{"compound": "orthorhombic SnO", "space_group": "#64", "system": "initial space group Cmc21", "method": "r2SCAN+D3(BJ)", "structural energy difference relative to the Cmce form [meV atom⁻¹]": 0.000}